Computed values

| compound | symmetry | system | theory | ionization potential [eV] |
|---|---|---|---|---|
| MgPbSSe | P-6m2, No. 187 | (11-20) facet, film 7.9 angstroms in thickness | PBEsol | 5.24 |
| Li2TlAsI6 | R-3, No. 148 | (10-10) facet, film 8.3 angstroms in thickness | r2SCAN | 6.36 |
| molybdenum oxide MoO2 | Fm-3m, No. 225 | (311) facet, film 8.9 angstroms in thickness | TASK | 4.50 |
| M-type GdTaO4 | C2/c, No. 15 | (110) facet, film 14.4 angstroms in thickness | HSE06 | 6.19 |
| Gd2S3-type Y2O3 | Pnma | (001) surface, 19.2 Å film | WC | 4.05 |
| CaLaAsSe | R3m, No. 160 | (11-20) facet, film 12.8 angstroms in thickness | HSE06 | 4.16 |
| InSiTe3 | - | ultrathin sheet | HISS | 5.95 |
| SiN2 | Pa-3, No. 205 | (001) facet, film 6.7 angstroms in thickness | PBEsol | 5.82 |
| Mg2Si | Fm-3m | (311) surface, 22.9 Å film | LDA | 3.90 |
| Rb2PtH6 | Fm-3m | (110) surface, 6.0 Å film | r2SCAN | 5.61 |
| Pb3SSeTe | P21/m | (010) surface, 8.7 Å film | r2SCAN+rVV10 | 4.96 |
| lead cadmium tin telluride Pb2CdSnTe4 | R3m, No. 160 | (11-20) facet, film 11.2 angstroms in thickness | PBEsol | 4.64 |
| HfSnGe2O8 | Imm2, No. 44 | (010) facet, film 9.9 angstroms in thickness | HISS | 9.00 |
| PbClBr | Pnma, No. 62 | (110) facet, film 7.8 angstroms in thickness | HSEsol | 7.43 |
| Rb2P2MnS6 | P21/c | (010) surface, 12.2 Å film | HSE06 | 5.14 |
| SnGeSe3 | P21/c, No. 14 | ultrathin sheet, thickness of 2 layers | HISS | 5.78 |
| LaOH | F-43m, No. 216 | (110) facet, film 6.0 angstroms in thickness | HSE12s | 4.86 |
| silver zinc gallium selenide AgZnGaSe3 | Cm, No. 8 | (010) facet, film 4.0 angstroms in thickness | r2SCAN | 5.76 |
| strontium calcium copper phosphide SrCaCu2P2 | P-3m1, No. 164 | (11-20) facet, film 4.0 angstroms in thickness | PBEsol | 3.54 |
| Mg2V2O7 | C2/m | (110) surface, 5.0 Å film | HSE06 | 8.61 |
| magnesium mercury zinc selenide Mg2HgZnSe4 | I-42m, No. 121 | (100) facet, film 5.9 angstroms in thickness | HSEsol | 6.31 |
| CdPo | F-43m | (110) surface, 7.1 Å film | r2SCAN+D3(BJ) | 5.07 |
| Sr2AuN | P21/m | (010) surface, 7.8 Å film | PBEsol | 2.87 |
| lithium barium calcium phosphide Li2BaCaP2 | P-3m1, No. 164 | (11-20) facet, film 6.6 angstroms in thickness | r2SCAN+SOC | 3.48 |